| compound | symmetry | case | theory | remark | result |
|---|---|---|---|---|---|
| Pd | Fm-3m | in shear on (111) along [-1-12], other stresses relaxed | r²SCAN | a lower, probably false magnetic state was set aside | true shear stress τ at γ = 1.4% 0.42 GPa; true shear stress τ at γ = 3.5% 1.12 GPa; true shear stress τ at γ = 7% 2.29 GPa |
| AlN | P6_3mc | ordered alloy with Sb substituting for 1 of 8 N atoms, wurtzite phase, neutral Al8N7Sb cell with P3m1 symmetry, sheared on the (10-10) plane in the [-12-10] direction, all other stresses relaxed to zero | GGA-PBEsol | - | true shear stress τ at γ = 17.5% 8.42 GPa; true shear stress τ at γ = 21% 9.08 GPa; true shear stress τ at γ = 21.9% 9.17 GPa; true shear stress τ at γ = 22.3% 9.12 GPa; true shear stress τ at γ = 22.8% 8.59 GPa |